Computed values

Co₃NiN in Pm3̄m by DFT-r2SCAN -> log moment slope with log volume 0.64, hydrostatic bulk modulus 215 GPa
RuIrTe₆ in P1̄ by r²SCAN+rVV10 -> permittivity at 633 nm (ε1) 12, permittivity at 633 nm (ε2) 18